Computed values

Calculations on Ba5SrS2Se4 [#12] with LDA yield a theoretical E_g of 1.86 eV.

With DD-RSH-CAM, we obtain for SnSe2 [I-42d] (-3% uniaxial strain along [110]) a theoretical E_g of 2.65 eV. In experiments on unstrained SnSe2 (trigonal, P-3m1), the band gap is 0.97 eV.

Calculations on MgYNO [#123] with AM05 yield a theoretical E_g of 1.00 eV.

With LDA, we obtain for MgZnO2 [P4/nmm] (+1.5% uniaxial strain along [100]) a theoretical E_g of 2.16 eV. As measured, Mg0.5Zn0.5O (alloy) has a band gap of 4.5 eV (film, metastable solid solution).

With SCAN, we obtain for Ge3Se5O [#1] a theoretical E_g of 1.33 eV.

Calculations on SbAlO3 [#221] with GW (G₀W₀@HSE06) yield a theoretical E_g of 1.90 eV.

With r2SCAN, we obtain for MgCd5Te6 [#146] a theoretical E_g of 1.49 eV.

Calculations on Ta2VSi6 [#21] with HSE06 yield a theoretical E_g of 0.00 eV.

With LDA, we obtain for In5AlSb3As3 [#156] a theoretical E_g of 0.00 eV.

Calculations on Ga5PAs3Sb [#44] with HSE06 yield a theoretical E_g of 1.17 eV.

Calculations on Th3Se3H3IBr2 [#8] with HISS yield a theoretical E_g of 3.94 eV.

With HSE06, we obtain for BaSr3Co2Pd2N2 [#69] (+0.5% biaxial strain in the (010) plane) a theoretical E_g of 0.00 eV.